Simulation summary

Compound	Space group	System	Functional	Remark	Result	measured
Pb5S2SeTe2	I4mm	-	TM	-	calculated band gap 0.40 eV	-
AuSnSb	F-43m	-	r2SCAN meta-GGA	doubtful	density of states within about 0.2 eV of the Fermi level 0.329 states/eV per atom	-
Co2VSi2	I4/mmm	on the lattice of Co2ZrSi2	DFT (PBEsol)	-	transverse speed of sound in a polycrystal 3.097 km/s; elastic Debye temperature 435.6 K	-
Sr3Zn4Si2	C2/m	-	DFT-LDA	-	volume 22.5 Å³/atom	-
NpGa3	P4/mmm	+1.5% uniaxial strain along [110]	PBEsol+SOC	not the ground state	magnetic moment 0.00 μB/atom	-
Bi6S2Se2Te5	C2/m	-	r2SCAN+D3(BJ)	-	mean distance from the Bi site to its first shell of neighbours 3.018 Å	-
CTe2	P4_2/mnm	-	r2SCAN+rVV10+SOC	-	electron effective mass 0.62 m_e	-
InGa7Se7S	P3m1	+3% biaxial strain in the (0001) plane, other dimensions held	PBEsol+D3(BJ)	-	electron effective mass 0.10 m_e	-
AgBi2PSe2	I-4m2	-	PBEsol+D3(BJ)	-	density of states within about 0.2 eV of the Fermi level 0.301 states/eV per atom	-
Ba2ZnO3	Immm	-1% uniaxial strain along [100]	r2SCAN meta-GGA	-	calculated band gap 1.28 eV	-
TaPd	P4/mmm	-	r2SCAN meta-GGA	-	lattice constant a 2.798 Å; lattice constant c 4.099 Å; density 14.87 g/cm³; mean distance to the nearest neighbour 2.798 Å	-
RuPt6Ni	P4/mmm	-	SOGGA	-	formation energy -0.01 eV/atom	-
Sn3SeTe2	I4/mmm	-	r2SCAN meta-GGA	-	volume 30.7 Å³/atom	-
SnPt2S3Se3	Cm	-	r2SCAN-L	-	hole mass (harmonic mean over directions) 0.379 m_e	-
YAP (YAlO3)	-	+2% biaxial strain in the (100) plane	LMBJ	-	calculated smallest direct gap 6.626 eV	-
Li3SbS3	R-3	-	DFT-LDA	-	calculated band gap 2.08 eV	-
CaTa7O9	P4/mmm	on the lattice of BaTa7O9	HSE06 hybrid DFT	-	density of states within about 0.4 eV of the Fermi level 0.144 states/eV per atom	-
AgScSe2	P3m1	-	HSE06 hybrid DFT	doubtful: it includes the strain energy of another functional's geometry	formation energy -1.29 eV/atom	-
InGa3N2As2	Cm	at 3 GPa	OFR2	-	density of states within about 0.2 eV of the Fermi level 0.076 states/eV per atom	-
Ba6HfZr3O14	Amm2	-	r2SCAN meta-GGA	-	lattice constant a 5.930 Å; lattice constant b 5.930 Å; lattice constant c 21.83 Å; density 6.489 g/cm³; mean distance to the nearest neighbour 2.256 Å	-
WMo	Fd-3m	-	OFR2	-	volume 15.6 Å³/atom	-
Cu3N	Pm-3m	-1.6% biaxial strain in the (110) plane	LC-ωPBE	-	calculated smallest direct gap 5.425 eV	Cu3N (Pm-3m): smallest direct gap = 1.9 eV (direct Tauc gap, N-rich film sputtered in N2+Ar at 5.0 Pa, surface oxidised, transmission)
Zn4SSePo2	I-42m	+1% uniaxial strain along [110]	DFT (PBEsol)	-	volume 25.6 Å³/atom	-
Fe3CoNi12	P4/mmm	-	DFT (PBEsol)	-	formation energy -0.05 eV/atom	-